DFT results

BaCaSn (space group Pnma), temperature: 600, carriers: holes, doping: 19; r2SCAN; mobility of holes at 600 K by AMSET along the second-best axis 8 cm²/(V s); share of polar phonons in the pure crystal's scattering of holes at 600 K 91 %; rate at which polar phonons scatter holes in the pure crystal at 600 K 222.0 per ps; mobility with 10¹⁹ holes per cm³ at 600 K by AMSET 5 cm²/(V s); conductivity with 10¹⁹ holes per cm³ at 600 K by AMSET 9 S/cm; peak power factor with holes at 600 K by AMSET along the best axis 10.4 μW/(cm K²)
Sr<sub>3</sub>Fe<sub>2</sub>O<sub>5</sub> (space group Immm); r2SCAN; energy of formation -2.40 eV per atom